First-principles data

[HSE06] an O vacancy with added H near the interface of amorphous HfO2 on amorphous InGaZnO4, 1.1 Å into the amorphous HfO2 from interface 1 (remark: one site in one model; one charge is only metastable; the passivant doesn't stay bonded at the defect; a nearby site is lower; a lower state of another sort isn't counted; includes a wider rearrangement of the stack; its depth differs with its charge; this method missed its lab check): transition level above valence band of amorphous InGaZnO4 (+3/+2) = 5.39 eV